DFT results

Task: estimate the HSE result for Al2Se5 (C2/m, no. 12).
Answer: computed monolayer band gap 2.33 eV